First-principles data

cubic Zr3SrO4F6 [Fm-3m] by r2SCAN => bulk elastic modulus 170 GPa
cubic InTi3 [Pm-3m] by r2SCAN => CIELAB lightness L* 79, a* 6, colour coordinate b* 7, C* value in CIELAB color space 9
SrReO4Cl [C2/m] by r2SCAN => ΔEf -2.30 eV/atom
La3PdGa10 [Pmmm] by r2SCAN => reflectivity (450 nm) 53 %, reflectivity (550 nm) 54 %, reflectivity (633 nm) 56 %, reflectivity (650 nm) 57 %
tetragonal Bi2TbO4Cl [P4/mmm] by r2SCAN (remark: 4f levels left out) => linear pressure coefficient of Eg -20.5 meV/GPa, calculated volume deformation potential of the band gap aV 1.43 eV, calculated direct band gap deformation potential ∂Eg,dir/∂ln V 2.29 eV, B 69.6 GPa
tetragonal GaCu4Pt5 [P4/mmm] by r2SCAN => mean imaginary part of the interband dielectric function from 800 to 2500 nm 31
La2RhIrB2N2 [P-4m2] by r2SCAN => electron occupation of the 5d subshell per lanthanum atom 1.6, barycentre of the filled part of the La 5d band referenced to the Fermi energy -3.40 eV, electron occupation of the 4f subshell per lanthanum atom 0.2, barycentre of the filled part of the La 4f band referenced to the Fermi energy -2.69 eV, electron occupation of the 4d subshell per rhodium atom 8.2, barycentre of the filled part of the Rh 4d band referenced to the Fermi energy -2.93 eV
monoclinic UAg2O2F4 [C2/m] by r2SCAN => energy separation ΔE to the next valence band 0.00 eV
monoclinic Ag2SrGeSe2S2 [C2] by r2SCAN => linear pressure coefficient of Eg -32.9 meV/GPa, calculated volume deformation potential of the band gap aV 1.33 eV, calculated direct band gap deformation potential ∂Eg,dir/∂ln V 2.12 eV, B 40.5 GPa
orthorhombic TlNa4Cl5 [Immm] by r2SCAN+rVV10 => atomic volume 24.1 A^3/atom
monoclinic InGeF5 [C2/m] by r2SCAN+rVV10 => shear modulus 20.3 GPa, tensile modulus 50.9 GPa, Poisson ratio 0.26, crystal density 4.43 g cm⁻³, B 24.3 GPa, A^U 9.0
monoclinic Ca5Si2N6 [C2/m] by r2SCAN => C11 178 GPa, C12 50.4 GPa, C13 90.3 GPa, C22 182 GPa, C23 56.7 GPa, C33 195 GPa
orthorhombic Zr4BN [Imma] by r2SCAN => plasma frequency 2.59 eV, root-mean-square Fermi velocity 3.68 ×10⁵ m/s, product of resistivity and mean free path 28.5 ×10⁻¹⁶ Ω m², lowest free-carrier plasma energy 2.40 eV, maximum plasma energy ħω_p 2.83 eV, ρλ along the most favorable axis 25.9 ×10⁻¹⁶ Ω m²
orthorhombic Ga3FeV12 [Pmmm] by r2SCAN => magnetic moment per atom 0.14 μ_B/atom
orthorhombic Al3Cu2Ti [Cmmm] by r2SCAN => real part ε1 of the complex permittivity for 633 nm light 4.4, ε2 at 633 nm 19
trigonal Mn2SrCs3Br9 [P-3m1] by r2SCAN+U+rVV10 => max. atomic-sphere spin moment ms 4.53 μ_B
Mg14MnVO16 [Pmmm] by r2SCAN+U => hole effective mass along the c axis 42 mₑ
KNaCeBr6 [P42nm] by r2SCAN+rVV10 => dNN(Ce–Br) 2.78 Å, dNN(Na–Br) 2.94 Å, dNN(K–Br) 3.13 Å
Sr2Ag3Zn [Fmmm] by r2SCAN => crystal density 5.92 g cm⁻³
tetragonal MnCdCaF6 [P42nm] by HSE06 => calculated band gap Eg 4.05 eV
hexagonal IrHf6Sb2 [P-62m] by r2SCAN => real part ε1 of the complex permittivity for 633 nm light 1.4, ε2 at 633 nm 24
hexagonal FeTaB4 [P6/mmm] by r2SCAN => Weiss temperature -855 K
FeNiRhZn [F-43m] by r2SCAN => imaginary part of the interband dielectric function at 3 eV 14, imaginary part of the interband dielectric function at 5 eV 6.4
rhombohedral Y8BSe4S3 [R-3m] by r2SCAN (remark: metallic, and in good metals electrons carry most of the heat) => bulk-to-shear modulus ratio 1.54, longitudinal wave speed cL 5.53 km s⁻¹, shear-wave speed cs 3.26 km s⁻¹, vm 3.62 km s⁻¹, TD 381 K, minimum lattice thermal conductivity 0.84 W/(m K)
orthorhombic RhCa3Si3 [Cmcm] by r2SCAN => main component Vzz of the EFG tensor at Rh 6.84 ×10²¹ V/m², EFG asymmetry parameter η at the Rh site 0.50
SrPdWO6 [P312] by r2SCAN+SOC => r2SCAN-calculated gap including spin-orbit effects 1.87 eV
monoclinic GaAgRhLa2 [P21/m] by r2SCAN => mean Bader basin volume V_Bader of La 24.6 Å^3, mean Bader basin volume V_Bader of Rh 24.6 Å^3, mean Bader basin volume V_Bader of Ag 29.3 Å^3, mean Bader basin volume V_Bader of Ga 20.0 Å^3
monoclinic Ga5Zn2Mg4 [P2/m] by r2SCAN => plasma frequency 7.69 eV, root-mean-square Fermi velocity 11.3 ×10⁵ m/s, product of resistivity and mean free path 9.90 ×10⁻¹⁶ Ω m², lowest free-carrier plasma energy 6.88 eV, maximum plasma energy ħω_p 8.62 eV, ρλ along the most favorable axis 8.24 ×10⁻¹⁶ Ω m²
KMg3(CO3)4 [R32] by HSE06 => calculated minimum direct energy gap 0.05 eV
monoclinic Tc2Am5O12 [C2/m] by r2SCAN => density of states at the Fermi level with spin-orbit coupling 0.60 per eV per atom
rhombohedral EuSiF6 [R-3m] by r2SCAN shifted to the HSE06 gap => lowest photon energy with direct absorption coefficient α_dir ≥ 1 μm⁻¹ 5.66 eV, calculated excess of the optical onset over the energy gap 1.01 eV, lowest photon energy with direct absorption coefficient α_dir ≥ 10 μm⁻¹ 5.82 eV, α_dir(589 nm) 0.00 per μm, maximum theoretical PV efficiency for a 0.5-micrometer-thick absorber (direct absorption only) 0.0 %
Na3Y2UTe6 [C2/m] by r2SCAN+rVV10 => U spin moment magnitude (with SOC) 2.64 μ_B